Crystal	Space group	Theory	Result	lab value
Cd₅Mg₃SbN	P4mm, #99	DFT-r2SCAN	density 6.70 g/cm³; energy above competing phases 55 meV/atom; cohesive energy 2.10 eV/atom; states at Fermi level 0.21 per eV per atom	-
BaCr2VO6	Cmc21	r2SCAN+U	density 4.59 g/cm³; energy above competing phases 71 meV/atom	-
Sc₂Ca₃Si₃O₁₂	Ia3̄d, #230	DFT-r2SCAN	density 3.52 g/cm³; energy above competing phases -41 meV/atom; cohesive energy 6.58 eV/atom	-
Ni14BeGe5	P4/nmm	DFT-r2SCAN	density 9.07 g/cm³; energy above competing phases 29 meV/atom; cohesive energy 4.64 eV/atom; states at Fermi level 0.36 per eV per atom	-
PdS₂Cl₆	P1̄, #2	rev-vdW-DF2	density 2.80 g/cm³; energy above competing phases 2 meV/atom	-
ReSi₂	I4/mmm, #139	DFT-PBEsol	density 10.31 g/cm³; energy above competing phases 170 meV/atom; states at Fermi level 0.41 per eV per atom	density 10.71 g/cm³ (tetragonal, MoSi2 type)
MgTi4N4	I4/m	DFT-r2SCAN	density 4.70 g/cm³; cohesive energy 6.04 eV/atom; states at Fermi level 0.32 per eV per atom	-
ordered Cs₀.₅Rb₀.₅IrTaO₆	Imm2, #44	DFT-r2SCAN	density 6.98 g/cm³; energy above competing phases 16 meV/atom; cohesive energy 5.56 eV/atom	-
Pb₂Se₅	C2, #5	r2SCAN+rVV10	density 6.73 g/cm³; energy above competing phases 43 meV/atom; cohesive energy 3.16 eV/atom	-
La3Ga2Al3O12	I41/acd	DFT-r2SCAN	density 5.65 g/cm³; energy above competing phases 48 meV/atom; cohesive energy 6.30 eV/atom	-
IrHo₂	Pnma, #62	DFT-r2SCAN	density 12.26 g/cm³; energy above competing phases 15 meV/atom; states at Fermi level 0.89 per eV per atom	-
Na4Cu6O5	P31c	r2SCAN+U	density 4.42 g/cm³; energy above competing phases 47 meV/atom	-
TiC₈	P6/mmm, #191	DFT-r2SCAN	density 2.97 g/cm³; energy above competing phases 343 meV/atom; cohesive energy 7.16 eV/atom; states at Fermi level 0.18 per eV per atom	-
AlGaPt	F4̄3m, #216	DFT-r2SCAN	density 9.37 g/cm³; energy above competing phases 8 meV/atom; cohesive energy 4.84 eV/atom; states at Fermi level 0.36 per eV per atom	-
ReHo₆O₁₂	R3̄, #148	DFT-r2SCAN	density 9.03 g/cm³; energy above competing phases -13 meV/atom	-
OsTm₃	Pnma, #62	DFT-r2SCAN	density 11.56 g/cm³; states at Fermi level 0.61 per eV per atom	-
Au₆Pd₅Sb	P4/mmm, #123	DFT-r2SCAN	density 15.28 g/cm³; energy above competing phases 22 meV/atom; cohesive energy 3.82 eV/atom; states at Fermi level 0.33 per eV per atom	-
V₂InO₆	P1̄, #2	r2SCAN+U	density 5.04 g/cm³; energy above competing phases 34 meV/atom	-
Ba5Pd4S	P-4m2	DFT-r2SCAN	density 6.00 g/cm³; energy above competing phases 38 meV/atom; cohesive energy 3.87 eV/atom; states at Fermi level 0.19 per eV per atom	-
SnAl₄BaTe₈	C2, #5	DFT-r2SCAN	density 4.72 g/cm³; energy above competing phases 25 meV/atom; cohesive energy 3.46 eV/atom	-
Lu2O2Se	P-3m1	r2SCAN+rVV10	density 9.55 g/cm³; energy above competing phases -84 meV/atom; cohesive energy 6.92 eV/atom	-
OsFeAs₄	P2/m, #10	DFT-r2SCAN	density 9.38 g/cm³; energy above competing phases 13 meV/atom; cohesive energy 4.22 eV/atom	-
Ga₃SiAsTeSe₂	P3m1, #156	vdW-DF3-opt2	density 4.85 g/cm³; energy above competing phases 42 meV/atom	-
ThNaSb₂	Pbcm, #57	optB86b-vdW	density 7.32 g/cm³; energy above competing phases 179 meV/atom; states at Fermi level 0.40 per eV per atom	-